Computed values

formula  symmetry  system  theory  remark  result
clean (001) face of ZrO2 in the monoclinic phase  -  etch step *Zr + *OH + HCl(g) → *Zr-Cl + H2O(g) (HCl turning OH into H2O; once the site has reacted with 1 HCl), 1.07 nm² cell  rev-vdW-DF2//r2SCAN+rVV10  not checked against measurements; includes a rearrangement after desorption; the reference surface relaxed to a lower form; the surface is metastable, as it has a lower form  desorption energy of the gaseous product 0.09 eV
aqueous W-O scission with HF2⁻ as the etching species (WO2(OH)-OWO2OH cluster for WO3)  -  6 further explicit waters, etchant at 1 mol/L, a path on which the metal first binds the new group  ωB97M-V/C-PCM//B3LYP-D4  this method missed its lab check; the metal has fewer neighbors than in many solids, so may react far more easily than its film; the metal may hold too few waters; ωB97M-V's barriers on metals are below measured ones; forms with a further bridge, which can be much lower, were left out  Gibbs energy barrier at 25 °C (largest rise from the reactants or any minimum reached first) 65.9 kJ/mol; log10 of the Eyring rate per bond in s⁻¹ (25 °C, 1 mol/L of etchant) 1.2
wurtzite aluminium nitride  #186  N monovacancy paired with Al-site Zr, charge 0, spin 1, about Cs symmetry, nucleus: N with 4 Al at 1.88 to 1.92 Å, 3.64 Å from the atom with the most spin, mean of 2 alike  HSE06 hybrid DFT  -  isotropic ¹⁴N hyperfine coupling a 8.21 MHz; axial ¹⁴N hyperfine coupling b (A∥ = a + 2b) 1.09 MHz; quadrupole coupling eQVzz/h of ¹⁴N 0.17 MHz; field-gradient asymmetry η 0.27; net spin on the atom (in its Voronoi cell) 0.047 electrons; net s spin on the atom (in its PAW sphere) 0.006 electrons
missing O atom with added F near the Al2O3-on-As-terminated-GaAs(001) interface  -  1.8 Å into the amorphous Al2O3 from interface 1, the upper As-terminated (001) face of GaAs against Al2O3  TASK  one site in one model; shallow levels aren't counted; includes a wider rearrangement of the stack; its depth differs with its charge  stable charge with the Fermi level at the VBM of GaAs 1 e; stable charge with the Fermi level at the CBM of GaAs -1 e
ordered In0.25Al0.75P  #215  B at an interstitial site, an ordered alloy  DD-RSH-CAM  -  distance from the B atom to its nearest neighbour, P (charge +3) 2.08 Å; distance from the B atom to its nearest neighbour, P (charge 0) 1.89 Å; distance from the B atom to its nearest neighbour, P (charge -1) 1.95 Å
ordered Hf0.5Zr0.5O2  #7  Hf-site Y paired with O-site C, polar orthorhombic phase, Hf and Zr in alternate (001) planes, charge 0, spin 1/2, on the O site with 2 Hf and 2 Zr at a mean 2.19 Å, about C1 symmetry, nucleus: O with 2 Zr at 2.03 to 2.17 Å and 1 Hf at 2.11 Å, 2.69 Å from the atom with the most spin  HSE06 hybrid DFT  this charge is never the stable one  isotropic ¹⁷O hyperfine coupling a -12.1 MHz; axial ¹⁷O hyperfine coupling b (A∥ = a + 2b) -5.14 MHz; quadrupole coupling eQVzz/h of ¹⁷O 1.47 MHz; field-gradient asymmetry η 0.41; net spin on the atom (in its Voronoi cell) 0.036 electrons; net s spin on the atom (in its PAW sphere) 0.001 electrons
α-cristobalite SiO2(101) slab with 4.9 single Si–OH groups per square nanometer of surface  -  reaction Si-O-H* + Sn(NMe2)4 → Si-O-Sn(NMe2)3* + HNMe2 (next cycle's ligand exchange; following O-H* + SiCl4 → O-SiCl3* + HCl and then O-SiCl3* + H2O → O-SiCl2(OH)* + HCl and then O-SiCl2(OH)* + H2O → O-SiCl(OH)2* + HCl and then O-SiCl(OH)2* + H2O → O-Si(OH)3* + HCl; the grafted Si is bonded to one O of the surface), 1.63 nm² cell  r2SCAN+rVV10  -  highest occupied level of the slab (after the step, with any gaseous product gone, relative to vacuum) -5.27 eV; lowest unoccupied level of the slab (after the step, with any gaseous product gone, relative to vacuum) -1.69 eV; change in the cell's outward dipole (after the step, with any gaseous product gone, from the surface before the step) 0.61 e Å
pre-reactive complex for the protonolysis reaction Mo(CH3O)2Cl2 + CH3OH → Mo(CH3O)3Cl + HCl in the gas phase  -  triplet  ωB97X-D3(BJ)  -  H-Cl distance (bond that the reaction forms) 2.78 Å; H-Cl Mayer bond order (bond that the reaction forms) 0.00
reaction MoF6* → MoF5* + F* on Si-terminated tetragonal MoSi2(112) precovered with 6.5 CH3 per nm²  -  1.24 nm² cell  harmonic transition-state theory on rev-vdW-DF2  this method missed its lab check on clean surfaces' barriers; the layer has a lower arrangement that the search missed; the saddle has no imaginary mode on a rigid slab; the surface itself rearranges; the layer rearranges into a higher form than its reference, and a lower one may exist; may include a further rebuilding of the surface; any barrier to entering the layer is left out; the saddle is mainly another motion than the bond's breaking; may be too fast, as any rise to the separated fragments isn't counted  log10 of the reaction probability per collision from the gas (300 °C, if the layer doesn't block it) -0.2
diamond-cubic germanium  -  H at an interstitial site paired with a substitutional Si impurity, at the measured lattice, charge 0, spin 1/2, about C3v symmetry, nucleus: Si with 1 H at 1.59 Å and 3 Ge at 2.37 to 2.38 Å, part of the defect, 3.32 Å from the atom with the most spin  HSE06 hybrid DFT  this charge is never the stable one; probably depends on the cell's size; the isotropic part lacks core polarization  isotropic ²⁹Si hyperfine coupling a -151 MHz; axial ²⁹Si hyperfine coupling b (A∥ = a + 2b) -24.4 MHz
Mo diffusing along the (11-21)[1-100] STGB of hcp Ru  -  -  r2SCAN meta-GGA  this method missed its lab check  energy of the substitutional Mo above the most stable state of Mo there 0.00 eV; energy of the pair of substitutional Mo and a vacancy on Ru sites above the most stable state of Mo there 1.75 eV
pristine InAs (110) facet  -  surface In atom (bonded to H and 3 As; 0.1 Å below the adsorbate-free surface's top heavy atom) beside the adsorbed product of the step H2 → H* + H* (H2 dissociates at a bond to H), coverage 0.64 per nm²  PBEsol ΔSCF on r2SCAN+rVV10 geometries  its lab check passed, but had no case like this; its calibration, in a metal, may not carry over; the product may have lower forms  core-level In 3d5/2 binding energy (from the vacuum level of the adsorbate-free surface, calibrated to one measured line) 448.80 eV